Simulation summary

formula & space group & case & theory & remark & result \\
\hline
Sc6CuTe2 & P-62m & S substituting for Te, 1 in 6 & LDA & doubtful: it includes the strain energy of another functional's geometry & energy of substitution -0.75 eV \\
tetragonal YFeCrSi2 & I-4m2 & - & LDA & - & density of states within about 0.2 eV of the Fermi energy 0.847 states/eV per atom; DOS spin polarization near E_F 38.48 %; largest atomic spin magnetic moment 1.534 Bohr magnetons \\
orthorhombic IrMoO5 & Amm2 & - & r2SCAN & - & lattice parameter a 3.749 angstrom; b 3.909 angstrom; unit cell dimension c 12.36 angstrom \\
hexagonal WTe2 & P-6m2 & - & HSE06 & doubtful & harmonic mean of the directional hole effective masses 0.531 m_e \\
Hf3ZrO8 & I-42m & Sc substituting for Zr, 1 in 5 & vdW-DF-cx & doubtful: it includes the strain energy of another functional's geometry & energy of substitution 2.46 eV \\
Zr2Ti3NbN6 & P3m1 & Hf substituting for Zr (site 1 of 2), 1 in 8 & r2SCAN & doubtful & energy of substitution 0.02 eV \\
trigonal ordered Sn0.4375Ge0.4375Si0.125 & P3m1 & neutral vacancy on the Ge sublattice (site 3 of 7), 48-atom supercell & LDA & - & computed HOMO-LUMO energy gap ΔE_HL 0.000 eV \\
tetragonal CoCu2Al2 & I4mm & Ni substitutional on Co, 1 of 5 replaced & HISS & - & density of states within about 0.4 eV of the Fermi energy 0.193 states/eV per atom; DOS spin polarization near E_F -17.15 %; M_tot per cell 6.679 Bohr magnetons; largest atomic spin magnetic moment 1.775 Bohr magnetons \\